- substitutional Ir at a top-layer Al site of the Al-terminated Al₃Ta(110) surface: rev-vdW-DF2 Ir height above the topmost atoms of the clean surface -0.16 Å, Ir displacement from the ideal lattice site 0.16 Å, minimum Ir–Al interatomic distance 2.47 Å, minimum Ir–Ta interatomic distance 2.77 Å, Bader charge of the iridium atom -2.56 e, maximum displacement of the host atoms 0.15 Å
- single Ir_N substitutional defect in the first atomic layer of TiN(100), Ir moves off-site on relaxation: rev-vdW-DF2 (remark: run without spin, though it may be magnetic) Ir height above the topmost atoms of the clean surface 1.11 Å, Ir displacement from the ideal lattice site 1.11 Å, minimum Ir–Ti interatomic distance 2.54 Å, Bader charge of the iridium atom -1.28 e, maximum displacement of the host atoms 0.12 Å
- Ir_Nb defect 1.2 Å beneath the Si-terminated (10-12) surface of NbSi₂: rev-vdW-DF2 Ir height above the topmost atoms of the clean surface -1.44 Å, Ir displacement from the ideal lattice site 0.26 Å, minimum Ir–Si interatomic distance 2.45 Å, minimum Ir–Nb interatomic distance 3.01 Å, Bader charge of the iridium atom -1.25 e, maximum displacement of the host atoms 0.12 Å
- Ir substituting for one Mo atom 2.3 Å beneath the stepped Mo(321) surface: rev-vdW-DF2 Ir height above the topmost atoms of the clean surface -2.36 Å, Ir displacement from the ideal lattice site 0.04 Å, minimum Ir–Mo interatomic distance 2.66 Å, Bader charge of the iridium atom -1.08 e, maximum displacement of the host atoms 0.12 Å
- Ir_Mo defect 0.6 Å beneath the Si-terminated (110) surface of Mo₃Si: rev-vdW-DF2 Ir height above the topmost atoms of the clean surface -0.64 Å, Ir displacement from the ideal lattice site 0.23 Å, minimum Ir–Si interatomic distance 2.51 Å, minimum Ir–Mo interatomic distance 2.63 Å, Bader charge of the iridium atom -0.91 e, maximum displacement of the host atoms 0.07 Å
- Ir substituting for one Cu atom in the first layer of the Cu(110) surface: rev-vdW-DF2 Ir height above the topmost atoms of the clean surface 0.01 Å, Ir displacement from the ideal lattice site 0.01 Å, minimum Ir–Cu interatomic distance 2.50 Å, Bader charge of the iridium atom -0.50 e, maximum displacement of the host atoms 0.06 Å
- Ir in place of one Al atom 4.0 Å below the Al-terminated Al3Ti(110) surface, Ir relaxes off the site: rev-vdW-DF2 Ir height above the topmost atoms of the clean surface -3.91 Å, Ir displacement from the ideal lattice site 0.88 Å, minimum Ir–Al interatomic distance 2.47 Å, minimum Ir–Ti interatomic distance 2.69 Å, Bader charge of the iridium atom -3.35 e, maximum displacement of the host atoms 0.23 Å